Formula  System  Theory  Result
tetragonal PbTiO3  substitutional Bi impurity at the Ti site  DFT (r2SCAN)  Q_Bader(Bi), q = +1 2.62 e; Q_Bader(Bi), q = -1 1.96 e
wurtzite CdSe  substitutional Bi impurity at the Se site  r2SCAN+rVV10  Q_Bader(Bi), q = +3 0.64 e; Q_Bader(Bi), q = +1 -0.12 e; Q_Bader(Bi), q = 0 -0.33 e; Q_Bader(Bi), q = -1 -0.51 e